Calculated properties

* In3Al3N5P [Cm, #8], Si_Al defect (site 2 of 3), 1-in-9 replacement: PBEsol a-axis length 12.89 Å, cell parameter along the b axis 3.399 Å, c 8.150 Å, average bond length at the dopant site (4 nearest neighbors) 1.853 Å, per-atom volume change ΔV/V0 -0.231 %
* Mg-La-Sc-Pd compound MgLaSc2Pd4 [R-3m, #166]: PBEsol average volume per atom 19.1 Å³ per atom